r2SCAN+rVV10 gives Ta2MoBAs in Cmcm a heat of formation of -0.56 eV per atom.

r2SCAN predicts that a helium interstitial in moganite (O2Si) has a binding energy of a single interstitial He atom of -0.33 eV, a V(host + one He atom) − V(host) of 9.9 Å3 and a change in total magnetic moment of the cell on adding one He atom of 0.00 Bohr magnetons.

r2SCAN+rVV10 gives Ba3S2Te in P-3m1 a net spin moment of 0.00 μ_B/atom.

r2SCAN gives the (10-11) face of O6Tl2W in P321 (remark: may be polar) an E_surf of 0.85 J m⁻².

HSE06 predicts that GeHf2S4Se in R3m has a theoretical smallest direct gap of 1.71 eV and a theoretical E_g^SOC of 0.95 eV.

r2SCAN predicts that the (10-1) face of N4ScTi5 in C2/m has an E_surf of 2.34 J m⁻².

r2SCAN+D4 gives AlGeIrPtTe2 in P21/c an atomic volume of 20.4 A^3/atom.

r2SCAN+rVV10 predicts that RuTeTi in F-43m has an atomic volume of 18.8 A^3/atom.

RPBE gives the (001) face of AuNi3Pd2 in P-1 a DFT-RPBE adsorption energy E_ad of molecularly adsorbed O2 of -0.25 eV.

r2SCAN+U predicts that LiBa8Mg2MnMo4O24 in I4/mmm has a shear modulus G of 65 GPa and an elastic modulus (E) of 166 GPa.

r2SCAN gives Tl2Mg12Cd4InAlSe18 in Pm a shear modulus G of 17 GPa and an elastic modulus (E) of 46 GPa.

r2SCAN gives the (211) face of B3 AlSb (remark: may be polar) an E_surf of 0.90 J m⁻².

r2SCAN+rVV10 gives the (111) face of MnP-type IrSi in Pnma an E_surf of 2.39 J m⁻².

r2SCAN gives the (112) face of CrVO4-type InO4V an E_surf of 0.81 J m⁻².

r2SCAN gives AlLaO5Sr2 in Ima2 a heat of formation of -3.32 eV per atom.

r2SCAN gives Be2Sn3Se3S3Cl4 in P-1 an atomic volume of 30.2 A^3/atom.

HSE06 predicts that CuH5LaNa in Ama2 has a theoretical smallest direct gap of 1.52 eV and a theoretical E_g^SOC of 1.52 eV.

r2SCAN gives the (100) face of Ga2GeLi2S6 in Fdd2 an E_surf of 0.45 J m⁻².

r2SCAN predicts that Na7Nb8O24 in R3 (remark: the magnetic order is undecided) has a largest local moment of 0.06 Bohr magnetons, a magnetic polarization J of 0.02 T and a min(E_non-FM) − E_FM of 1 meV per magnetic atom.

r2SCAN predicts that the (112) face of F3H2NZn2 in C2 has an E_surf of 0.45 J m⁻².

PBEsol gives La3N9Ti2Zr4 in C2/m a heat of formation of -1.71 eV per atom.

the study of a defect (r2SCAN, against HSE06's band edges) predicts that Sb on Te's site in Mg2ZnBeTe4 in I-4 has an E_f(defect) at E_F = (E_V + E_C)/2 for the most favorable chemical potentials of 0.67 eV.

r2SCAN+D4 predicts that CuTe4ThY in P2/m has a crystal density of 6.43 g/cm^3 and an energy above the convex hull of competing phases of 62 meV/atom.

HSE06 predicts that YScO3 in Pnma has a theoretical smallest direct gap of 6.33 eV.

r2SCAN+rVV10 predicts that GeHfLi2O5 in P4/nmm has a crystal density of 5.64 g/cm^3, an energy above the convex hull of competing phases of 86 meV/atom and a cohesive energy (E_coh) of 5.80 eV per atom.

r2SCAN predicts that the (100) face of ScSn3 in Cmcm (remark: on the ScSn2 side of (100), N next to Sc, H to Sc and Sn) has an E_ads(dissociated NH3, adjacent fragments, r2SCAN) of -2.14 eV.

r2SCAN+U+rVV10 predicts that the (0001) face of MoO6Ta2 in P-31m has an IP of 4.07 eV.

r2SCAN predicts that BaGaO2PtSr in P4/nmm has a shear modulus G of 39 GPa and an elastic modulus (E) of 102 GPa.

r2SCAN gives CsN44Nb2Si22TiW8 in Pm an atomic volume of 13.4 A^3/atom.

r2SCAN gives Ru9Sb8Zn7 in Fm-3m a net spin moment of 0.00 μ_B/atom.

r2SCAN+rVV10 gives the (310) face of N17Ti16 in I4/m an E_surf of 2.00 J m⁻².

r2SCAN gives Br4Cs2Sr in Cmce a heat of formation of -2.21 eV per atom.